{"formula": "orthorhombic Si2 Zr1", "sg": "Cmcm", "case": "Mo in solid solution, chemical-potential range limited by precipitation of the pure elements or by vacancies forming spontaneously, without other compounds as competing phases", "xc": "PBEsol on r2SCAN geometries", "remark": "the same calculation in r2SCAN missed its lab check; this route is in doubt", "equilibrium activation energy for diffusion by the Zr vacancy mechanism, relative to its most stable site (Zr-rich limit) [eV]": 9.38, "equilibrium activation energy for diffusion by the Zr vacancy mechanism, relative to its most stable site (Si-rich limit) [eV]": 5.85}